First-principles data

formula & space group & method & result \\
\hline
Au5La3Si2 & #8 & DFT-r2SCAN & formation energy -0.85 eV per atom \\
Ca2C2Te(1 0 -1) & #12 & DFT-r2SCAN & surface energy 0.43 J/m² \\
Cr2CAs & #166 & DFT-r2SCAN & shear modulus 90 GPa; Young's modulus 229 GPa \\
Mg3La2N4 & #156 & DFT-r2SCAN & density 4.89 g/cm³; energy above competing phases 90 meV/atom; cohesive energy 4.67 eV/atom \\
CrTiSi2 & #123 & DFT-r2SCAN & formation energy -0.28 eV per atom \\
NiCo3Y2 & #166 & DFT-r2SCAN & net magnetic moment 0.52 μB per atom \\
ZrSi2N4 & #148 & DFT-r2SCAN & volume 12.1 Å³ per atom \\
Ga4Fe4MnCd3S16 & #111 & DFT-HSE06 & computed band gap 1.74 eV \\
V2LiO2F2 & #109 & r2SCAN+U & density 3.79 g/cm³; energy above competing phases 113 meV/atom \\
ScAg3GeO5 & #12 & DFT-r2SCAN & density 6.61 g/cm³; energy above competing phases 42 meV/atom; cohesive energy 4.63 eV/atom \\
Ti4B2N & #12 & DFT-PBEsol & shear modulus 159 GPa; Young's modulus 378 GPa \\
Pt2SnVSe6 & P21/m & r2SCAN+rVV10 & formation energy -0.58 eV per atom \\